[DFT (r2SCAN)] orthorhombic RbAlO2 (rubidium aluminate) (space group Pbca, No. 61): volumetric mass density = 3.89 g cm⁻³, energy above the lowest-energy combination of other phases = -161 meV atom⁻¹, cohesive energy per atom = 5.29 eV/atom
[r²SCAN+rVV10] PtSb2Te5 (space group R-3m): bulk elastic modulus = 36 GPa
[PBEsol with the coupling to phonons] tetragonal HfTaNb2C2N2 (space group I4/mmm, No. 139): Sommerfeld coefficient = 15.36 mJ/(mol K²)
[hybrid DFT (HSE06)] SnGe2I6 (space group R-3): calculated energy gap = 2.49 eV
[r²SCAN+rVV10 with the gap of HSE06, with independent particles] HgIn2S3I2 (space group C2): imaginary part of the film's refractive index at 193 nm = 1.39, 193 nm refractive index (RI) of the film = 2.32
[hybrid DFT (HSE06)] tetragonal ZnGa2SnAs4 (space group I-4, No. 82): volume per atom = 24.1 A^3/atom
[DFT (r2SCAN)] monoclinic Pb3GeS4 (space group Pm, No. 6): net spin moment = 0.00 μB per atom
[DFT (PBEsol)] cubic PdIn (space group Pm-3m, No. 221): calculated energy gap = 0.00 eV [measured: band gap 0 eV (B2, a metal, no gap)]